Relaxed structures from a DFT study of Be on Ga's site next to S on As's site in InGaAs2 (P-4m2); In and Ga in alternate (001) planes (the real alloy is mostly random)

They can include metastable forms, forms that only their symmetry keeps from distorting, and reference structures, such as a clean host or a free molecule. Many lattices were held, and may come from another functional. Learned potentials proposed many of the starting structures, and made any amorphous part.

A supercell with the defect (107 As, 1 Be, 53 Ga, 54 In and 1 S atoms), relaxed in r2SCAN:
216
Lattice="12.459 -12.459 0 12.459 12.459 0 0 0 17.7673" pbc="T T T"
In 8.299 -8.295 0.004
In 12.479 -8.315 0.021
In 12.461 -4.18 0.006
In 16.614 -4.163 0.01
In 4.154 -4.137 0.01
In 8.304 -4.142 0.002
In 0.02 0.016 0.022
In 8.302 0.011 0.004
In 12.458 -0.006 0.006
In 16.611 0 0.006
In 20.758 -0.006 0.003
In 8.302 4.147 0.004
In 12.458 4.163 0.006
In 16.611 4.159 0.006
In 8.304 8.301 0.002
In 12.462 8.336 0.007
In 4.168 0.058 0.054
In 4.167 4.101 0.054
As 12.468 -6.258 1.633
As 8.302 -6.222 1.61
As 16.61 -6.239 1.61
As 4.151 -2.062 1.611
As 8.304 -2.07 1.611
As 12.459 -2.093 1.609
As 16.611 -2.08 1.61
As 20.76 -2.079 1.609
As 8.263 2.08 1.617
As 12.45 2.079 1.61
As 16.626 2.079 1.611
As 20.803 2.078 1.601
As 8.304 6.228 1.611
As 12.46 6.25 1.609
As 16.612 6.239 1.61
As 12.469 10.416 1.632
S 12.534 -10.38 1.668
As 3.991 2.08 1.7
Be 14.475 -10.389 2.919
Ga 6.142 2.074 2.941
Ga 10.4 -10.383 2.983
Ga 14.553 -6.304 2.998
Ga 6.226 -6.225 2.965
Ga 10.376 -6.234 2.959
Ga 6.223 -2.072 2.962
Ga 10.379 -2.083 2.96
Ga 14.536 -2.1 2.964
Ga 18.685 -2.085 2.964
Ga 22.835 -2.076 2.957
Ga 2.093 -2.009 3
Ga 10.358 2.074 2.958
Ga 14.536 2.074 2.962
Ga 18.708 2.074 2.969
Ga 6.224 6.22 2.962
Ga 10.38 6.231 2.96
Ga 14.536 6.247 2.964
As 14.519 -8.458 4.198
As 2.056 0.145 4.202
As 10.42 -8.308 4.313
As 6.227 -4.151 4.315
As 10.386 -4.16 4.316
As 14.537 -4.186 4.309
As 18.686 -4.159 4.315
As 6.214 0.003 4.311
As 10.376 -0.003 4.312
As 14.535 -0.011 4.31
As 18.696 -0.004 4.313
As 22.878 0.001 4.311
As 6.215 4.146 4.311
As 10.377 4.153 4.312
As 14.536 4.16 4.311
As 18.696 4.153 4.314
As 10.387 8.31 4.314
As 14.537 8.334 4.31
In 8.321 -8.316 5.91
In 12.532 -8.313 5.893
In 16.551 -8.33 5.862
In 8.305 -4.15 5.92
In 12.468 -4.159 5.922
In 16.607 -4.163 5.923
In 20.764 -4.151 5.918
In 4.148 -4.139 5.924
In 0.07 0.011 5.895
In 4.091 0.027 5.862
In 8.291 0.005 5.913
In 12.456 0.001 5.918
In 16.612 0 5.92
In 20.78 0.015 5.91
In 8.291 4.153 5.913
In 12.456 4.156 5.919
In 16.612 4.157 5.921
In 12.467 8.316 5.922
As 12.463 -10.38 7.519
As 16.6 -6.259 7.503
As 8.314 -6.234 7.52
As 12.466 -6.243 7.517
As 8.303 -2.071 7.526
As 12.459 -2.077 7.527
As 16.613 -2.08 7.527
As 20.773 -2.067 7.52
As 4.141 -2.044 7.504
As 4.148 2.078 7.513
As 8.303 2.079 7.527
As 12.458 2.079 7.528
As 16.613 2.079 7.529
As 20.772 2.079 7.532
As 8.303 6.23 7.526
As 12.458 6.236 7.528
As 16.613 6.237 7.528
As 12.465 10.4 7.518
Ga 10.395 -10.385 8.877
Ga 6.233 -6.232 8.879
Ga 10.391 -6.24 8.873
Ga 14.539 -6.236 8.874
Ga 2.08 -2.076 8.874
Ga 6.218 -2.069 8.868
Ga 10.381 -2.081 8.881
Ga 14.536 -2.082 8.882
Ga 18.691 -2.08 8.878
Ga 2.079 2.073 8.873
Ga 6.22 2.074 8.871
Ga 10.379 2.074 8.88
Ga 14.535 2.073 8.882
Ga 18.69 2.074 8.882
Ga 6.218 6.216 8.867
Ga 10.38 6.229 8.881
Ga 14.536 6.229 8.882
Ga 10.39 10.388 8.873
As 10.386 -8.31 10.235
As 14.537 -8.309 10.233
As 10.383 -4.162 10.233
As 14.537 -4.16 10.235
As 18.687 -4.162 10.231
As 6.228 -4.148 10.232
As 2.078 -0.001 10.233
As 6.227 0.001 10.233
As 10.381 -0.003 10.236
As 14.536 -0.003 10.236
As 18.691 -0.003 10.236
As 22.845 0 10.234
As 6.227 4.148 10.233
As 10.381 4.152 10.235
As 14.536 4.152 10.235
As 18.691 4.152 10.236
As 10.384 8.311 10.233
As 14.537 8.309 10.235
In 8.311 -8.303 11.844
In 12.464 -8.305 11.839
In 8.307 -4.152 11.846
In 12.46 -4.155 11.845
In 16.611 -4.159 11.848
In 4.152 -4.143 11.848
In 0.005 0.002 11.839
In 4.151 0.005 11.844
In 8.303 0.001 11.844
In 12.458 0.001 11.844
In 16.612 0 11.845
In 20.77 0.002 11.844
In 4.151 4.152 11.843
In 8.303 4.155 11.843
In 12.458 4.156 11.844
In 16.612 4.158 11.845
In 8.307 8.309 11.846
In 12.46 8.312 11.845
As 12.462 -10.38 13.451
As 8.317 -6.233 13.463
As 12.463 -6.234 13.458
As 16.604 -6.237 13.463
As 4.146 -2.066 13.463
As 8.301 -2.074 13.458
As 12.459 -2.077 13.455
As 16.614 -2.078 13.455
As 20.775 -2.068 13.463
As 4.153 2.078 13.457
As 8.304 2.079 13.455
As 12.46 2.079 13.455
As 16.613 2.079 13.454
As 20.768 2.079 13.456
As 8.301 6.231 13.457
As 12.459 6.234 13.454
As 16.614 6.236 13.455
As 12.463 10.391 13.458
Ga 10.389 -10.386 14.801
Ga 6.233 -6.229 14.809
Ga 10.397 -6.238 14.821
Ga 14.529 -6.242 14.824
Ga 2.07 -2.069 14.824
Ga 6.223 -2.071 14.817
Ga 10.382 -2.08 14.808
Ga 14.535 -2.083 14.809
Ga 18.691 -2.083 14.808
Ga 2.076 2.073 14.806
Ga 6.231 2.074 14.814
Ga 10.382 2.074 14.808
Ga 14.535 2.074 14.808
Ga 18.69 2.074 14.807
Ga 6.223 6.219 14.816
Ga 10.382 6.227 14.808
Ga 14.535 6.231 14.809
Ga 10.397 10.385 14.821
As 10.394 -8.333 16.186
As 14.555 -8.332 16.187
As 6.227 -4.152 16.163
As 10.385 -4.16 16.167
As 14.537 -4.161 16.167
As 18.686 -4.159 16.162
As 2.096 0.021 16.188
As 6.218 0.004 16.174
As 10.381 -0.003 16.164
As 14.536 -0.004 16.163
As 18.687 -0.003 16.16
As 22.854 0.023 16.186
As 6.219 4.145 16.174
As 10.382 4.152 16.164
As 14.536 4.153 16.163
As 18.687 4.151 16.16
As 10.385 8.308 16.167
As 14.538 8.31 16.167
